Simulation summary

DFT-r2SCAN gives W<sub>2</sub>MoBaSe<sub>3</sub> (space group P2<sub>1</sub>/m) a mean interatomic distance between molybdenum and its 10 nearest neighbouring atoms of 2.709 Å and a mean interatomic distance between tungsten and its 10 nearest neighbouring atoms of 2.707 Å.